Calculated properties

* ScNiSi₂ (space group #63): DFT-r2SCAN ρ 4.72 g/cc, energy relative to competing phases 97 meV/atom, cohesive energy 5.18 eV/atom, N(EF) 0.60 per eV per atom
* RhSn4 (space group Pmmn): DFT-PBE formation energy per atom -0.20 eV/atom
* PdGeF₆ (space group #148): DFT-HSE06 maximum local magnetic moment 1.52 Bohr magnetons, spontaneous magnetization 0.00 T, FM stabilisation energy against the most favourable competing order -3 meV per magnetic atom
* CdInAlTe4 (space group I-4): DFT-HSE06 calculated band gap Eg 1.97 eV